Computed values

reorganized form of the bare monoclinic ZrO2 (001) facet after removal of 2.8 O/nm² and addition of 2 Cl in place of each, 1.07 nm² cell
functional: r²SCAN+rVV10
remark: a rebuilt layer, which a real surface needn't reach
HOMO level of the slab's upper half relative to vacuum: -8.09 eV
vacuum-referenced CBM projected on the upper half of the slab: -3.94 eV

F-doped silicon oxide (SiOF) with 7 at.% F (amorphous Si36F8O68 model), reaction Si-O + H2S → Si-SH + H-O of one molecule with one Si-O bond, at one 1.62 Å bond picked for a low transition state, with the attacked Si bonded to 1 F and 3 O, and the leaving O to 2 Si at an angle of 122° to the bond
functional: r²SCAN on r²SCAN+rVV10 geometries
remark: barely checked against measurements; the glass is a bond-switching model; probably about 0.2 eV too low, to judge by coupled cluster on molecules
ΔE‡ (relative to the separated gas molecule and glass): 1.66 eV
ΔE‡ relative to the molecule's lowest minimum beside the bond: 1.38 eV

interstitial H near the SiO2/Si0.75Ge0.25(110) interface, with Si0.75Ge0.25 strained to match Si, 4.3 Å into the amorphous SiO2 from interface 1, bonded to 1 Si at charge +1, bonded to 1 Si at charge -1
functional: HSE06
remark: one site in one model; one charge is only metastable; its rebonding leaves an atom further out short of a bond; this method missed its lab check
Et − Ev (+1/0), Si0.75Ge0.25: 1.54 eV
depth of the (+1/0) level below the Si0.75Ge0.25 conduction band minimum: -0.65 eV
trap energy ET − EV for the +1/0 transition, with respect to the a-SiO2 valence band: 5.36 eV
CTL (+1/0) depth below the a-SiO2 CBM: 2.11 eV
Et − Ev (0/-1), Si0.75Ge0.25: -0.69 eV
depth of the (0/-1) level below the Si0.75Ge0.25 conduction band minimum: 1.59 eV

TiSi2 [P6222], cleavage along the (0001) plane, C40 structure, cut between atomic planes 2.19 Å apart, with Ti and Si outermost on both sides
functional: r2SCAN
traction at a rigid opening displacement of 0.15 Å: 18.5 GPa
traction at a rigid opening displacement of 0.3 Å: 28.2 GPa
traction at a rigid opening displacement of 0.45 Å: 31.7 GPa
traction at a rigid opening displacement of 0.49 Å: 31.9 GPa
traction at a rigid opening displacement of 0.6 Å: 30.8 GPa
traction at a rigid opening displacement of 0.8 Å: 26.3 GPa

AlAs, substitutional Si impurity at the Al site complexed with an Al-site vacancy (SiAl–VAl), charge -2, Cs symmetry, atom: the defect's Si, with 4 As as neighbours
functional: HSE06 at r²SCAN's lattice
highest local vibrational mode (LVM) frequency with only this atom allowed to move (64-site supercell, single-k-point sampling): 362 1/cm

pristine (001) facet of m-HfO2, surface Hf atom (bonded to 4 O, and to N of the adsorbate; 0.6 Å below the adsorbate-free surface's top heavy atom) beside intact adsorbed SiMe3(NMe2), coverage 0.95 per nm²
functional: HSE06 ΔSCF on r²SCAN+rVV10 geometries
remark: its lab check passed, but had no case like this; the surface is metastable, as it has a lower form; its calibration, in a metal, may not carry over; a bond of the surface opens; less sure for a transition metal in a compound
Hf 4f7/2 core ionization energy (relative to the vacuum level of the surface with no adsorbate, calibrated using one experimental peak): 22.16 eV

ordered In0.5Al0.5P [P-4m2], substitutional Ag impurity at the In site (AgIn)
functional: r2SCAN
Q_Bader(Ag), q = 0: 0.20 e
Q_Bader(Ag), q = -2: 0.13 e

Al2O3/In-terminated InP(001), O atom (bonded to 2 Al at 1.76 Å and 1 In at 2.15 Å; 4.3 Å from the defect's centre; 1.3 Å into the amorphous Al2O3 from the interface) at an In dangling bond (backed by two P and one O) (charge 0; spin moment 1 μB; 0.4 Å into the InP from the interface) in a stack
functional: HSE06 ΔSCF
remark: atoms' shifts narrowly missed their lab check; one small model of the interface; the mean of any spin-split line
O 1s BE shift (reference: mean peak position inside the amorphous Al2O3, defect absent): -0.21 eV

4H-SiC, substitutional Y impurity at the Si site (YSi), on the quasi-cubic site of Si, net spin 1 μB at charge 0 and 0 μB at charge -1
functional: HSE06
mass-weighted structural difference ΔQ = (Σ mi ΔR_i²)^½ between charge states 0 and -1: 1.62 amu^½ Å
largest shift in atomic position between the relaxed 0 and -1 charge states: 0.15 Å

TiN(111) with NH adsorbed at 100% of the lattice positions that the next N atoms would occupy, intact adsorbed O3, coverage 1.08 per nm²
functional: r²SCAN on r²SCAN+rVV10 geometries
remark: an idealized termination; at best metastable, as a reacted form is lower; a bond of the surface opens
Φ (with adsorbate): 4.16 eV

CdTe [F-43m], Cu_i at the 30° Te-core Shockley partial, Burgers vector 1/6⟨112⟩, line along ⟨110⟩, glide plane (111), lowest core structure found, one defect per 18.5 Å of line
functional: dielectric-dependent r²SCAN hybrid on r²SCAN geometries
remark: the same calculation in r2SCAN missed its lab check in Si; includes the potential of a charged line, which depends on the cell
defect–dislocation binding energy for q = +1, positive for attraction: 1.25 eV

LaCl3(10-10), reaction La* + dmpe(g) → La(dmpe)* (dmpe = 1,2-bis(dimethylphosphino)ethane) at a top La atom (originally bonded to 8 Cl), 1.96 nm² cell
functional: HSE06-D3(BJ)//r²SCAN+rVV10
remark: not checked against measurements
reaction energy of the ligand uptake step: -2.41 eV

boron-doped β-Ga2O3 (C2/m) at a doping level of 6.3×10²⁰ cm⁻³ (1.67% of the gallium sites), periodic array of neutral dopants, site beside 4 O, at the undoped r2SCAN lattice, a competing form, site symmetry m
functional: r2SCAN
remark: not checked against measurements
energy relative to the preferred form with site symmetry m: 0.13 eV
average bond length around B: 1.534 Å
shortest nearest-neighbour bond length at the boron atom: 1.510 Å
maximum nearest-neighbour distance of B: 1.596 Å
displacement Δr of B relative to the host lattice site: 0.05 Å

amorphous In-Ga-Zn oxide (In:Ga:Zn = 3:2:1), In atom (with a share of the trapped electrons; neighbours O at 2.15, 2.25, 2.27, 2.42 and 2.46 Å; nearest metal Ga at 2.98 Å; 1.86 Å from the defect) at an O vacancy (charge 0; the missing O was bonded to 2 In and 1 Ga; nearest metals In at 1.7 Å, In at 1.9 Å, Ga at 2.6 Å, Ga at 3.1 Å and Ga at 3.4 Å)
functional: r2SCAN
remark: a learned potential made the glass
gain ΔNs in sphere-integrated s-state occupation, referenced to the same atom in the defect-free system: 0.12

H-passivated GaP(001) with a 2×2 reconstruction, neutral Cd atom on Ga's site, one H on each dimer, 1.18 nm² cell
functional: HSE06-D3(BJ)//r²SCAN+rVV10
remark: r2SCAN+rVV10 missed its lab check; its electronic state is in doubt
segregation energy from the tenth atomic layer to the sixth atomic layer (negative if favourable): 0.01 eV

2H-MoTe2, substitutional Ag impurity at the Mo site (AgMo), with the pure elements as reservoirs
functional: rev-vdW-DF2 with HSE06 band edges
remark: not checked against measurements
formation energy with the Fermi level at midgap: 3.56 eV
thermodynamically stable charge state at EF = E_VBM + Eg/2: 0.00 e

initially adsorbate-free CoSi2(111) with an outermost Si-Co-Si trilayer, bearing 16.4 adsorbed N atoms per nm², removal of one surface atom as Co(g), 1.10 nm² cell
functional: RPBE//r²SCAN+rVV10
remark: not checked against measurements; a rebuilt layer, which a real surface needn't reach; an upper bound; r2SCAN+rVV10's magnetism here may be an artefact
ΔE_rem (minimum over sites found, any ligands supplied by the surface): 4.37 eV

α-quartz SiO2 [P3221], substitutional B impurity at the Si site complexed with a substitutional S impurity at the O site (BSi–SO), charge +2, spin 1/2, about C1 symmetry, nucleus: B with 3 O at 1.32 to 1.52 Å, part of the defect, 3.53 Å from the atom with the most spin
functional: r²SCAN on HSE06 geometries
remark: in a test radical the isotropic part was over 25% off the all-electron value
isotropic hyperfine parameter a for ¹¹B: -0.83 MHz
¹¹B anisotropic hyperfine constant b (A∥ = a + 2b): 0.60 MHz

amorphous gallium zinc oxide with an atomic Ga:Zn ratio of 1:5, Zn atom (bonded to 4 O; 2.46 Å from the defect) at interstitial H (charge +1; as a hydroxyl; nearest metals Zn at 2.3 Å, Zn at 2.3 Å, Zn at 2.5 Å, Zn at 2.6 Å and Zn at 2.6 Å)
functional: r2SCAN
remark: such values missed their lab check; a learned potential made the glass; the sign means little, as η is near 1
⁶⁷Zn C_Q: -20.5 MHz
EFG asymmetry parameter η: 0.95

bare ZrN(100), etch step *NH2 + *NH → *N + NH3(g) (NH3 forming from NH2 and a neighbouring NH; once the site has reacted with 3 HCl), 1.36 nm² cell
functional: RPBE//r²SCAN+rVV10
remark: not checked against measurements; its electronic state is in doubt
desorption energy (E_des) of the gas-phase product: 0.78 eV

hydroxylated wurtzite ZnO(0001) surface with 5.6 OH per nm² in bridge sites, Si atom (bonded to 3 H and Si) of intact adsorbed Si2H6, coverage 0.92 per nm²
functional: HSE06 ΔSCF on r²SCAN+rVV10 geometries
remark: its lab check passed, but had no case like this; the slab has an unscreened polarization field; the slab's own field lowers the top's lines by roughly 0.2 eV against the substrate's; at best metastable, as a reacted form is lower; a bond of the surface opens
Si 2p3/2 core ionization energy (relative to the vacuum level of the surface with no adsorbate, calibrated using one experimental peak): 103.32 eV

InP [F-43m], tin on the indium sublattice at the P-core 30° Shockley partial dislocation, Burgers vector 1/6⟨112⟩, line along ⟨110⟩, glide plane (111), core structure: glide set, with its core atoms paired along the line, one defect per 16.7 Å of line
functional: r2SCAN
distance between tin and its closest atom in the bulk, charge +1: 2.54 Å
Löwdin partial charge of Sn in the bulk for the +1 charge state: 0.59 e

near-interface O vacancy in HfO2/Ge(001), 3.5 Å into the amorphous HfO2 from interface 2, the lower (001) face of Ge against HfO2, at a site bonded to 3 Hf
functional: HSE06
remark: one site in one model; the defect moves or rebonds away from this site; a lower structure may be missing; this method missed its lab check
defect level (+2/0) above EV of germanium: 0.51 eV
EC − Et (+2/0, Ge): 0.15 eV
trap energy ET − EV for the +2/0 transition, with respect to the a-HfO2 valence band: 2.27 eV
CTL (+2/0) depth below the a-HfO2 CBM: 3.28 eV

ZnInGaO4 [R3m], substitutional B impurity at the O site (BO), ordered model, (3 Ga + 1 Zn)-coordinated O site, charge +3, B relaxed off the site, like an interstitial beside a vacancy, no free-carrier scattering, 1e20 defects/cm³
functional: r²SCAN + T-matrix and Boltzmann transport
remark: this method missed its lab check on dopants that give free carriers; the defect's scattering is probably a little low; the real, disordered material conducts heat much less well; its structure depends on the supercell's size
average rate of phonon scattering by defects at 0.5 THz from bond-stiffness changes alone: 0.17 ns⁻¹
average rate of phonon scattering by defects at 1 THz from bond-stiffness changes alone: 3.1 ns⁻¹
average rate of phonon scattering by defects at 1.5 THz from bond-stiffness changes alone: 21 ns⁻¹
average rate of phonon scattering by defects at 2 THz from bond-stiffness changes alone: 83 ns⁻¹
average rate of phonon scattering by defects at 3 THz from bond-stiffness changes alone: 140 ns⁻¹
average rate of phonon scattering by defects at 4 THz from bond-stiffness changes alone: 160 ns⁻¹

rutile MgF2 [P42/mnm], Pb on Mg's site
functional: r²SCAN with HSE06 band edges
remark: such peaks were too low in GaN
peak emission energy Eem for electron capture at charge +1 (if radiative): 4.81 eV

c-BN, Cr interstitial defect (Cr_i), neutral
functional: r2SCAN
remark: rough, as an atom is too loosely held to be harmonic
Cr self-force constant along the softest principal axis: 58.4 eV/Å²
on-site force constant of Cr along the intermediate principal axis: 65.0 eV/Å²
maximum principal value of the onsite force-constant tensor Φii of the chromium atom: 65.7 eV/Å²

rutile TiO2, substitutional Ru impurity at the Ti site (RuTi), net spin 2 μB at charge +2 and 3 μB at charge +1
functional: r2SCAN
remark: depends on the cell's size
mass-weighted structural difference ΔQ = (Σ mi ΔR_i²)^½ between charge states +2 and +1: 1.53 amu^½ Å
largest shift in atomic position between the relaxed +2 and +1 charge states: 0.06 Å

NiSi [Pnma], O–O complex, with each O sitting off-centre in its own Ni vacancy,, MnP type structure, 96-site supercell, 4.72 Å apart, on lattice sites 2.69 Å apart, sharing no host neighbours, each O beside 3 Si
functional: RPBE on rescaled r²SCAN geometries
remark: not checked against measurements; may include binding to the vacancy beside O
binding energy Eb (positive values indicate an attractive interaction): -0.053 eV

Rh at the Σ7 (321)[-111] symmetric tilt grain boundary in bcc Mo, one solute atom per 0.93 nm²
functional: r2SCAN
remark: this method missed its lab check
segregation energy at the preferred site with respect to the substitutional position in bulk Mo (negative = exothermic): -1.22 eV

a-Ga2O3, O atom (bonded to 3 Ga; 3.94 Å from the defect) at interstitial H (charge -1; as a hydroxyl; nearest metals Ga at 2.5 Å, Ga at 2.6 Å, Ga at 3.1 Å, Ga at 3.1 Å and Ga at 3.2 Å)
functional: r2SCAN
remark: not checked against measurements; a learned potential made the glass; metals trap two of the electrons; includes a lasting rearrangement of the glass; without the cell's charged background, about 0.2 eV higher per unit of positive charge; with the core hole its sign may differ
O 1s BE shift (initial state only) vs. mean O BE of the defect-free film: 0.53 eV
defect-induced initial-state shift in the O 1s binding energy of the same atom: 0.04 eV

solid Cr(C9H10S)(CO)3 (C9H10S has SMILES CC1SCc2ccccc21), molecular crystal, space group P21, 2 formula units per primitive cell
functional: rev-vdW-DF2
remark: this method missed its lab check on differences between like compounds
zero-point energy contribution to the sublimation enthalpy: -3.8 kJ mol⁻¹

amorphous In-Ga-Zn-O (In:Ga:Zn = 2:3:1), Ga atom (neighbours O at 1.84, 1.87, 1.88 and 1.88 Å; nearest metal Ga at 3.23 Å; 4.31 Å from the defect) at an O vacancy with one H 4.0 Å away (charge 0; as H on metal; the missing O was bonded to 2 In and 2 Ga; the metals nearest to the vacant site are In at 1.7 Å, Zn at 1.8 Å, Ga at 2.2 Å, Ga at 3.2 Å and Ga at 3.6 Å)
functional: LAK on r²SCAN geometries
remark: not checked against measurements; a learned potential made the glass; it may ionize in a larger cell; the isotropic part lacks core polarization; this form is never the stable one in HSE06
Ga-69 isotropic HFCC: 102 MHz
principal ⁶⁹Ga hyperfine coupling constant of smallest magnitude: 99.0 MHz
⁶⁹Ga HFC tensor principal value of intermediate magnitude: 99.0 MHz
⁶⁹Ga hyperfine coupling Azz (largest-magnitude principal value): 109 MHz